We ran PBEsol ΔSCF on r2SCAN+rVV10 geometries on a surface Ta atom (bonded to H and 10 Ta; level with the adsorbate-free surface's top heavy atom; one of 2 alike) beside reacted SiH2Cl2 (split into SiH (on Ta), H (on Ta) and 2 × Cl (on Ta)) on adsorbate-free Ta (110) facet (θ = 0.81 nm⁻²) (remark: its lab check passed, but had no case like this; other products may be lower) and found that its binding energy of the Ta 4f7/2 photoemission line (zero at the Fermi level, calibrated using one measured line) is 21.84 eV and its XPS chemical shift of Ta 4f7/2 from the substrate component is 0.27 eV.